DFT results

[r²SCAN] AlSb in No. 216, under uniaxial tension along [100], all other stress components relaxed: separation of the aluminum–antimony neighbours most extended by the load at 12.5% applied tensile strain = 2.736 Å, separation of the aluminum–antimony neighbours most extended by the load at 15% applied tensile strain = 2.754 Å, separation of the aluminum–antimony neighbours most extended by the load at 17.5% applied tensile strain = 2.773 Å, separation of the aluminum–antimony neighbours most extended by the load at 20% applied tensile strain = 2.794 Å, separation of the aluminum–antimony neighbours most extended by the load at 22.5% applied tensile strain = 2.815 Å, separation of the aluminum–antimony neighbours most extended by the load at 25% applied tensile strain = 2.837 Å